Computed values

An O atom (in C3H9O3Si; bonded to C and Si; accepting an H bond from O) of the adsorbed product of the step O-H* + SiPh(OMe)3 → O-Si(OMe)3* + C6H6 on non-crystalline SiO₂ carrying 4.1 OH per nm² of surface (θ = 0.69 nm⁻²) was studied in PBEsol ΔSCF on r²SCAN+rVV10 geometries (remark: its lab check passed, but had no case like this; one small patch, and a learned potential made the glass; the surface is metastable, as it has a lower form; the product may have lower forms), where its core-level O 1s binding energy (from the vacuum level of the adsorbate-free surface, calibrated to one measured line) equals 538.61 eV and its core-level O 1s binding-energy shift (relative to the substrate's own line) equals 0.45 eV. A surface O atom (bonded to 2 Hf, and to Si of the adsorbate; level with the adsorbate-free surface's top heavy atom) beside the adsorbed product of the step O-H* + SiMe3(NMe2) → O-SiMe3* + HNMe2 on hydroxylated monoclinic HfO₂(001) surface (7.6 bridging OH/nm²) (θ = 0.95 nm⁻²) was studied in r²SCAN ΔSCF on r²SCAN+rVV10 geometries (remark: its lab check passed, but had no case like this; the product may have lower forms), where its core-level O 1s binding energy (from the vacuum level of the adsorbate-free surface, calibrated to one measured line) equals 535.70 eV, its core-level O 1s binding-energy shift (relative to the substrate's own line) equals 0.40 eV, its initial-state part of the O 1s shift (relative to the substrate's own line) equals -0.21 eV and its final-state (screening) part of the O 1s shift (relative to the substrate's own line) equals 0.61 eV.